Calculated properties

At the r²SCAN level, Ba₂Pd₄As₃P (P4̄m2) shows an electrons per atom (filled shells, As 4p) of 3.9, a band centre from the Fermi level (filled shells, As 4p) of -3.24 eV, an electrons per atom (filled shells, P 3p) of 3.8 and a band centre from the Fermi level (filled shells, P 3p) of -3.37 eV.

According to r²SCAN, ScZrTi2N4 (P2/m) has an electrons per atom (filled shells, N 2p) of 4.2 and a band centre from the Fermi level (filled shells, N 2p) of -5.07 eV.

At the r²SCAN level, FeIr₅Al₆ (Cmmm) shows an electrons per atom (filled shells, Fe 3d) of 7.2, a band centre from the Fermi level (filled shells, Fe 3d) of -1.42 eV, an electrons per atom (filled shells, Ir 5d) of 8.2, a band centre from the Fermi level (filled shells, Ir 5d) of -3.72 eV, an electrons per atom (filled shells, Al 3p) of 2.2 and a band centre from the Fermi level (filled shells, Al 3p) of -5.03 eV.

According to r²SCAN, Ag₄Zn₅Ga (P4/mmm) has an electrons per atom (filled shells, Ag 4d) of 9.9, a band centre from the Fermi level (filled shells, Ag 4d) of -5.45 eV, an electrons per atom (filled shells, Zn 3d) of 10, a band centre from the Fermi level (filled shells, Zn 3d) of -7.91 eV, an electrons per atom (filled shells, Ga 4s) of 1.4 and a band centre from the Fermi level (filled shells, Ga 4s) of -6.27 eV.